First-principles data

compound	symmetry	case	functional	remark	result
monoclinic TaNbN₂	C2/m	at 1.5 GPa	rSCAN	-	mean density of states in a window of roughly ±0.2 eV centred on E_F 0.300 states/eV per atom
orthorhombic Fe₂SeTe	Pmmn	-	DFT-PBE	-	mean density of states in a window of roughly ±0.2 eV centred on E_F 0.973 states/eV per atom; spin polarisation near the Fermi level -21.46 %; maximum site-projected spin moment 1.595 Bohr magnetons
monoclinic ZrTiSi₂	P2₁/m	-4.5% biaxial strain in the (100) plane	DFT-PBE	-	mean density of states in a window of roughly ±0.2 eV centred on E_F 0.322 states/eV per atom
NiAs2	Fm-3m	+0.5% uniaxial strain along [110]	DFT (LDA)	-	mean density of states in a window of roughly ±0.2 eV centred on E_F 0.302 states/eV per atom; average Fermi velocity 5.537 10⁵ m/s
HfCrN2	P-6m2	-	DFT-PBEsol	-	mean density of states in a window of roughly ±0.2 eV centred on E_F 0.520 states/eV per atom; average Fermi velocity 2.693 10⁵ m/s; spin polarisation near the Fermi level 31.04 %; maximum site-projected spin moment 1.637 Bohr magnetons
tetragonal Tl₂SbBi	P4/mmm	+2% uniaxial strain along [001], other dimensions held	DFT-r2SCAN	-	mean density of states in a window of roughly ±0.2 eV centred on E_F 0.493 states/eV per atom; average Fermi velocity 6.712 10⁵ m/s
rhombohedral V₂RuCoSi₂	R3̄m	-	DFT-PBEsol	-	mean density of states in a window of roughly ±0.2 eV centred on E_F 0.971 states/eV per atom
trigonal PbSiBi₂	P3m1	-	DFT-r2SCAN	-	mean density of states in a window of roughly ±0.2 eV centred on E_F 0.235 states/eV per atom; average Fermi velocity 7.111 10⁵ m/s
rhombohedral La₂WS₆	R3̄	at 1.5 GPa	DFT-PBEsol	doubtful	mean density of states in a window of roughly ±0.2 eV centred on E_F 0.215 states/eV per atom
CdPbPCl	P3m1	-	r2SCAN+rVV10	-	mean density of states in a window of roughly ±0.2 eV centred on E_F 0.238 states/eV per atom
Ba2ZnOsO6	Fm-3m	at 3 GPa	DFT-r2SCAN	-	mean density of states in a window of roughly ±0.2 eV centred on E_F 0.447 states/eV per atom; spin polarisation near the Fermi level 100 %; maximum site-projected spin moment 0.876 Bohr magnetons
orthorhombic MoWO₄	Cmmm	-	DFT-PBE	-	mean density of states in a window of roughly ±0.2 eV centred on E_F 0.289 states/eV per atom
TiNbCu4Al2	Pmm2	-	DFT-PBEsol	-	mean density of states in a window of roughly ±0.2 eV centred on E_F 0.740 states/eV per atom
tetragonal ZrNbCN	P4/mmm	-	LDA+SOC	-	mean density of states in a window of roughly ±0.2 eV centred on E_F 0.358 states/eV per atom; average Fermi velocity 7.879 10⁵ m/s
Si5C3	Pm	+2% uniaxial strain along [100]	DFT-r2SCAN	-	mean density of states in a window of roughly ±0.2 eV centred on E_F 0.128 states/eV per atom; energy difference ΔE with respect to the unstrained lattice 4.976 meV/atom; uniaxial normal stress (compression negative) 6.195 GPa
Ni2TaSi	P4mm	-	PW91	-	mean density of states in a window of roughly ±0.2 eV centred on E_F 0.746 states/eV per atom; average Fermi velocity 3.496 10⁵ m/s